Calculated properties

Within MACE-MPA-0 (machine-learned potential), the (001) surface of Ti<sub>3</sub>CN<sub>2</sub> (Immm, #71) (13.5 Å slab) is found to have a surface formation energy of 2.7 J/m^2.

Within PBE+D3(BJ), In<sub>3</sub>AlGa<sub>2</sub>N<sub>6</sub> (P31m, #157) (remark: doubtful: it includes the strain energy of another functional's geometry) is found to have a formation energy per atom of -0.3 eV/atom.

Within PET-OMAD-S+D3(BJ) (machine-learned potential), SiGe2N4 (I-42d) is found to have an atomic volume of 11 Å^3/atom.

The (010) surface of GeSnO4 (Cmmm) (10.0 Å film) was studied in r2SCAN, where its surface formation energy equals 1.4 J/m^2.